{"compound": "Au9Bi2In3Sb", "space_group": "#146", "method": "WC", "remark": "doubtful: it includes the strain energy of another functional's geometry", "energy of mixing from Au3InBi and Au3InSb in the P3m1 structure [meV/atom]": -0.842}